1. O vacancy near the interface of orthorhombic Hf0.5Zr0.5O2(100) on amorphous Al2O3, 4.6 Å from interface 2 on the o-Hf0.5Zr0.5O2 side, site with 1 Hf and 2 Zr neighbours: r2SCAN (remark: one site in one model; the same calculation in HSE06 missed its lab check) effective correlation energy U_eff at charge state +1 0.56 eV, effective correlation energy U_eff at charge state 0 1.00 eV, effective correlation energy U_eff at charge state -1 -0.07 eV
2. amorphous indium gallium zinc oxide (In:Ga:Zn = 5:1:6 in atomic ratio) with interstitial oxygen, at a site where it rests at charge 0 as a peroxide ion, with O bonded to In at 2.17 Å, Zn at 2.21 Å, In at 2.55 Å, and O bonded to In at 2.13 Å, In at 2.38 Å, In at 2.41 Å: HISS (remark: a learned potential made the glass; not checked against measurements, and a related check on crystals missed; a single hole may be bound too weakly; one site in one model; a lower form of another sort isn't counted) effective correlation energy U -1.54 eV
3. tungsten on the hafnium site near the a-HfO2/1L-WSe2 interface, 1.8 Å from interface 1 in a-HfO2, coordinated by 5 O: HISS (remark: one site in one model; includes a wider rearrangement of the stack; the same calculation in HSE06 missed its lab check) effective correlation energy U_eff at charge state +1 1.12 eV
4. near-interface carbon interstitial in SiO2/4H-SiC(11-20), 0.7 Å into the amorphous SiO2 from interface 2, bonded to 1 C + 1 O at charge +2, bonded to 1 C + 1 O + 1 Si at charge -2: HISS (remark: one site in one model; the same calculation in HSE06 missed its lab check) effective correlation energy U_eff at charge state +1 -1.51 eV, effective correlation energy U_eff at charge state 0 2.89 eV, effective correlation energy U_eff at charge state -1 1.39 eV